Calculated properties

Task: estimate the r²SCAN+rVV10 result for Re<sub>Nb</sub> (q = 0) (site 2 of 2) in orthorhombic Nb<sub>2</sub>MoReSe<sub>8</sub> (space group #25) (24-atom cell, from the pure elements).
Answer: formation enthalpy 1.25 eV

Q: What does SevenNet-0 (machine-learned potential) give for V<sub>Sb</sub> (q = 0) in cubic PdCu<sub>4</sub>Sb (space group #216) (24-atom cell, from the pure elements)?
A: The formation enthalpy is 1.35 eV.